Simulation summary

compound, space group, case, measured, functional, result
CsKSnCl6, #131, -, -, MACE-MPA-0 (machine-learned potential), formation energy -1.6 eV per atom
Li2PbMgP2O8, P-3, -, -, DFT (PBE), volume 11 Å³ per atom
Au2GeS3, #9, -, -, DFT-LDA, formation energy -0.1 eV per atom
HfMo5CN5, #156, -2.25% biaxial strain in the (0001) plane, -, PET-MAD-S 1.6 (machine-learned potential), volume 10 Å³ per atom
CuAu-I ordered InGaAs2, P-4m2, +0.75% biaxial strain in the (001) plane, -, DFT (PBE), strain normal to the (001) plane -0.713 %
LiLaCdAs2, #47, at 5 GPa, -, DFT (PBEsol), lattice constant a 3.952 Å; lattice constant b 4.108 Å; lattice constant c 6.070 Å; density 6.876 g/cm³; mean distance to the nearest neighbour 2.719 Å; mean distance from the As site to its 5 nearest neighbours 2.650 Å
PtPdSe4, #14, +1% biaxial strain in the (001) plane, -, rev-vdW-DF2, volume 23 Å³ per atom
PdNi, #187, -0.75% biaxial strain in the (10-10) plane, -, AM05, volume 13 Å³ per atom
lanthanum lutetium oxide, #156, -, "LaLuO3 (perovskite, Pnma): optical gap 5.6 eV", B3LYP, calculated band gap 6.1 eV
antiperovskite Sc3InC, Pm-3m, -, -, AM05, volume 18 Å³ per atom
YScAlN3, P3m1, -, -, optB88-vdW, elastic constant C33 418.3 GPa; elastic constant C44 113.2 GPa
Ga4TeSe2S, #160, -, -, PBE+D3(BJ), volume 25 Å³ per atom